First-principles data

gaseous AuBr2⁺, singlet, rearranged, cation of: gold dibromide by B2GP-PLYP-D3(BJ)//ωB97X-D3(BJ) (remark: a ground state's spin is unsure; the ion may have a lower form) → singlet–triplet splitting ΔE_ST (triplet minus singlet, no ZPE) 0.14 eV
Al_6 on bare Si(100)-p(2×2) with tilted (buckled) dimers, lowest in energy among the flat-lying isomers by r2SCAN+rVV10 (remark: the flat form isn't level) → r_min(Al-Al) within the cluster 2.76 Å, shortest distance to a surface Si atom 2.50 Å, net spin magnetization of the cluster by Hirshfeld partitioning 0.0 μB, adhesion energy relative to the free cluster frozen in its supported geometry (positive = bound) 13.72 eV
the gas-phase dissociative electron attachment e⁻ + InHMe → InH + CH3⁻ by B2GP-PLYP-D3(BJ)//ωB97X-D3(BJ) (remark: not checked against measurements) → thermochemical threshold at 0 K 1.10 eV
a-Si₃N₄ with an areal density of 4.3 per nm² for NH₂ and 4.3 per nm² for NH, reaction N-H* + HfI4 → N-HfI3* + HI at a full inhibitor layer of acetylacetone (enol) (bound by Hacac + NH2* → C5H7O2* + NH3; 3.4 per nm²), less one molecule per cell,, slab cell with a surface area of 1.16 nm² by rev-vdW-DF2//r2SCAN+rVV10 (remark: not checked against measurements; from a constrained structure, not a true saddle; its edge-sharing tetrahedra may be unusually reactive; one patch of a glass that a learned potential made; the slab has a lower form) → ΔE_TS (vs. separated reactants) 1.57 eV, activation energy from the adsorbed state 3.01 eV, ΔE_TS, inhibited minus uninhibited surface, each at its best site 2.68 eV
gaseous IrO2, name: iridium dioxide by binary-encounter-Bethe (BEB) theory on Hartree-Fock orbitals with an ωB97M-V threshold (remark: not checked against measurements; its ionization threshold is unsure; Hartree-Fock's electronic state may differ from DFT's) → total electron impact ionisation cross-section at 100 eV 6.99 Å², total electron impact ionisation cross-section at 200 eV 6.04 Å², total electron impact ionisation cross-section at 500 eV 3.82 Å², total electron impact ionisation cross-section at 1000 eV 2.38 Å²
fluorinated monoclinic HfO2(-111), with 18.3 F per nm², N atom (bonded to 2 C and Hf; one of 2 alike) of intact adsorbed Hf(NMe2)4, coverage 0.76 per nm² by HSE06 ΔSCF on r2SCAN+rVV10 geometries (remark: its lab check passed, but had no case like this; the surface is metastable, as it has a lower form; a bond of the surface opens) → binding energy E_b of the nitrogen 1s level with respect to the vacuum level of the surface without adsorbates (calibrated to one measured line) 404.82 eV
Mo(HN(CH3)2)(N(CH3)2)2(NH2) adsorbed on Mo/N-terminated β-Mo2N(001) by rev-vdW-DF2 (remark: this method missed its lab check) → ΔE_form (ref. Mo(s), CH₄(g), NH₃(g), H₂(g)) 2.07 eV
gas-phase ion-pair formation e⁻ + APTES → CH3CH2OSi(OCH2CH3)CH2CH2CH2NH2⁺ (rearranged) + OEt⁻ + e⁻, parent molecule: (3-aminopropyl)triethoxysilane by r2SCAN-D4//ωB97X-D3(BJ) (remark: not checked against measurements) → thermochemical threshold at 0 K 7.11 eV
anatase TiO2 with 1 Si for Ti in 8 formula units, (001) film at +2% biaxial strain, space group P-42m by PBEsol (remark: not checked against measurements) → energy of the strained cell relative to the stress-free cell 24.8 meV per formula unit, average in-plane stress (tensile positive) 6.0 GPa
orthorhombic NiSi (Pnma), P randomly substituted for Si, c = 6.2/100 per lattice site, or 12% relative to Si sites only by PBEsol → Fermi-level DOS per atom 0.32 states/(eV atom)
α-cristobalite SiO₂(101) surface with a single-silanol density of 4.9 nm⁻², reaction O-Hf(NEt2)3* + NH3 → O-Hf(NH2)(NEt2)2* + HNEt2 (co-reactant's ligand exchange; following O-H* + Hf(NEt2)4 → O-Hf(NEt2)3* + HNEt2; the grafted Hf is bonded to one O and one OH of the surface), lateral cell area of 1.63 nm² by r2SCAN+rVV10 → Hf-N internuclear distance across the new bond in the optimized product structure 2.02 Å
monoclinic Ga₂O₃ (C2/m), β-Ga2O3 structure type with b < c < a and β = 104°, under (100) biaxial tension, equal in-plane strains, zero out-of-plane normal stress by r²SCAN → strain energy at 0.8% biaxial strain 1.0 meV atom⁻¹, strain energy at 2% biaxial strain 6.4 meV atom⁻¹, strain energy at 4% biaxial strain 24.7 meV atom⁻¹, strain energy at 6% biaxial strain 53.5 meV atom⁻¹